| Formula | Space group | System | Method | Result |
|---|---|---|---|---|
| Sc3Ir | Pnma | - | DFT-r2SCAN | formation energy per atom -0.66 eV per atom |
| orthorhombic Mn$_2$ZnN (manganese zinc nitride) | #63 | - | DFT-r2SCAN | maximum local magnetic moment 3.06 μB; energy of the lowest non-ferromagnetic order relative to the ferromagnetic state -252 meV per magnetic atom |
| cubic Bi24 Ge1 O40 Sn1 | #195 | - | r²SCANh | magnetic moment 0.00 Bohr magnetons per atom |
| Mg2Ni3Si | R-3m | (0001) surface, no spin | r²SCAN+rVV10 | WF 3.78 eV |